Calculated properties

Cu4Pt in I4/mmm, tetragonal
functional: r2SCAN
average volume per atom: 12 Å³ per atom

TaW2MoN4 in P-6m2, (11-20) surface, 4.3 Å film
functional: r2SCAN
E_vac − EF: 4.1 eV

Cu4PtRh in P4/mmm, tetragonal, (110) surface, 7.7 Å thick film
functional: TM
E_vac − EF: 5.0 eV

NiCo2Fe in R3m, rhombohedral
functional: EAM (force field)
average volume per atom: 11 Å³ per atom

TiZr3Se8 in R-3m, rhombohedral, indium at the zirconium position (In_{Zr}), 1 in every 6 substituted
functional: r2SCAN+D3(BJ)
theoretical energy separation between the highest filled and lowest empty states: 0.000 eV

InLaO in P4/nmm, tetragonal, (100) surface, 4.0 Å thick film
functional: PBEsol
remark: doubtful
E_vac − EF: 2.9 eV

CuPd2Mg in Fm-3m, cubic, (110) surface, 8.6 Å thick film
functional: r2SCAN
remark: doubtful
E_vac − EF: 4.4 eV

Al8CoSc2 in P4/mmm, tetragonal
functional: AM05
electronic DOS in a window of about ±0.4 eV centered on the Fermi energy: 0.334 states/eV per atom